{"compound": "bare a-Al₂O₃ surface", "system": "surface Al atom (bonded to 3 O, and to C of the adsorbate; 0.1 Å below the adsorbate-free surface's top heavy atom) beside intact adsorbed GaMe3, coverage 0.90 per nm²", "method": "HSE06 ΔSCF on r²SCAN+rVV10 geometries", "remark": "its lab check passed, but had no case like this; one small patch, and a learned potential made the glass; partly dissociated, with a bond stretched by over 18%; at best metastable, as a reacted form is lower", "Al 2p3/2 core-level shift with respect to the substrate line [eV]": -0.75}